DFT results

We ran RPBE//rev-vdW-DF2 on the reaction 21/4 RhSi(s) + RhF6(g) → 5/4 Rh5Si3(s) + 3/2 SiF4(g) (remark: this method missed its lab check, putting depositions too far uphill) and found that its electronic reaction energy ΔE_r is -13.30 eV, its thermodynamic driving force as ΔG of reaction at 200 °C, each gas at 1 bar is -13.74 eV, its thermodynamic driving force as ΔG of reaction at 300 °C, each gas at 1 bar is -13.84 eV and its thermodynamic driving force as ΔG of reaction at 400 °C, each gas at 1 bar is -13.93 eV. We ran ωB97M-V/SMD//B3LYP-D4 with 12 explicit outer waters on the aqueous binding of C2O4²⁻ to [Mg(H2O)6]²⁺ yielding [Mg(C2O4)(H2O)4] + 2 H2O (ligand, in any protonation state: oxalate) (remark: this method missed its lab check; the method's mean absolute error on like measurements is 1.8 log units) and found that its log10 K_assoc at T = 25 °C is 7.5 and its ΔG°_rxn(25 °C) is -42.6 kJ mol⁻¹. When the band of the bend of OH bonded to Si (the higher in wavenumber of 2 such; one mode per cell) at the reacting site before the step O-SiH2I* + H2O → O-SiH2(OH)* + HI (earlier: SiH2I2 binds at O-H and loses I as HI) on α-cristobalite SiO2(101) slab bearing 4.9 single silanols (≡Si-OH) per square nanometer of surface (simulation cell of 1.6 nm²) is calculated with DFT-PBEsol (remark: not checked against measurements; rough, from few k-points), the infrared band strength per cell, summed over the two in-plane axes is 13 km/mol. When tetragonal Rh5Mg2GeB2 in No. 127 (relaxed using the r2SCAN functional) is calculated with PBEsol + Boltzmann transport with a constant mean free path (remark: not checked against measurements), the [ρ(B) − ρ(0)]/ρ(0) (orbital, B ⊥ J, mean of three axes, Bλ = 100 T nm) is 4.8 %, the [ρ(B) − ρ(0)]/ρ(0) (orbital, B ⊥ J, mean of three axes, Bλ = 1000 T nm) is 90 %, the three-axis-averaged longitudinal orbital magnetoresistance at Bλ = 100 T·nm is 2.3 % and the three-axis-averaged longitudinal orbital magnetoresistance at Bλ = 1000 T·nm is 39 %. We ran r2SCAN on HSE06 geometries on C_Al-N_O in α-Al2O3 in No. 167 (charge +1, spin 1/2, about C1 symmetry, nucleus: O with 4 Al at 1.84 to 2.03 Å, 2.79 Å from the atom with the most spin) (remark: this charge is never the stable one) and found that its C_Q(¹⁷O) is 2.53 MHz and its spin-up minus spin-down electron count in the atom's Voronoi cell is 0.023 electrons. We ran hybrid DFT (HSE06) on diffusion of interstitial K in diamond cubic Si (path: the lowest for long-range travel, charge +1) (remark: the same calculation in r2SCAN missed its lab check) and found that its migration volume (positive if pressure raises the barrier) is 1.8 Å^3, its ∂E_m/∂ε_biax in the (001) plane, tensile strain positive is -14 meV/%, its minimum strain derivative of the migration barrier over orientations, uniaxial stress along [110] (tensile strain positive) is -80 meV/% and its upper limit over orientations of the slope of hopping barrier versus tensile strain, uniaxial loading along [110] is 67 meV/%. When the reaction Ru(acac)2(CO)2 → Ru(acac)(CO)2* + acac* (Ru(acac)2(CO)2 = bis(acetylacetonato)dicarbonylruthenium) on bare (110) face of tungsten (supercell area of 1.48 nm²) is calculated with RPBE//r2SCAN+rVV10 (remark: r2SCAN+rVV10 missed its lab check on barriers; crowded by its periodic images; the saddle covers only part of the step), the E_TS − E(separated reactants) is -1.34 eV. We ran scalar-relativistic ωB97M-V on a single gas-phase pair of neutral Ca and In atoms (lowest-lying state found, central collision (b = 0), energy in the centre-of-mass frame) (remark: not checked against measurements) and found that its minimum internuclear distance at a collision energy of 1 eV is 2.452 Å, its minimum internuclear distance at a collision energy of 3 eV is 2.138 Å, its minimum internuclear distance at a collision energy of 10 eV is 1.772 Å, its minimum internuclear distance at a collision energy of 30 eV is 1.444 Å, its minimum internuclear distance at a collision energy of 100 eV is 1.110 Å and its minimum internuclear distance at a collision energy of 300 eV is 0.836 Å. We ran TASK on r2SCAN geometries on InGaZnO4 in the R3m structure with 11.1% Sn occupancy of the Ga positions (dopant density 1.4×10²¹ cm⁻³) (crystalline, Ga and Zn in distinct layers, ordered neutral dopants, lattice constants fixed at pristine r2SCAN values, SOC neglected) (remark: the same calculation in HSE06 missed its lab check) and found that its BM shift (undoped host, RBA, same electron density n) is 1.265 eV, its optical effective mass for the same electron doping modeled by a rigid Fermi-level shift in the undoped host is 0.476 m_0 and its unscreened plasma frequency ħω_p (rigid-band model of the undoped host, same electron density) is 1.99 eV. We ran ωB97M-V/C-PCM//B3LYP-D4 on the SiH-NH + HF reaction (aq, Si–N cleavage, corner site of the Si4(NH)6 cage model of silicon nitride, other corners bearing H) (associative attack at 1 molar etchant, with 3 more water molecules included explicitly) (remark: this method missed its lab check; the change with temperature is unreliable; ωB97M-V's Si-N barriers are far below those from measured etch rates) and found that its log10(k_Eyring/s⁻¹) per bond at 80 °C with 1 mol/L etchant is 7.2. When the gas-phase dissociative ionization e⁻ + InMe2Br → InMeBr⁺ + CH3 + 2 e⁻ is calculated with PBE0-D3(BJ)//ωB97X-D3(BJ) (remark: not checked against measurements), the thermochemical reaction threshold ΔE(0 K) is 9.37 eV. We ran r2SCAN+rVV10 + harmonic transition-state theory on rescaled r2SCAN geometries and vibrations on diffusion of interstitial B in tetragonal Al3Ti in No. 139 (direction of maximum diffusivity, which lies in the (001) plane) (remark: not checked against measurements) and found that its log10 of the diffusion coefficient in m²/s at 100 °C is -25.9, its log10 of the diffusion coefficient in m²/s at 400 °C is -17.1, its log10 of the diffusion coefficient in m²/s at 800 °C is -13.1, its Arrhenius activation energy E_a of diffusion at 400 °C is 1.45 eV and its log₁₀[D₀/(m² s⁻¹)] at 400 °C is -6.3.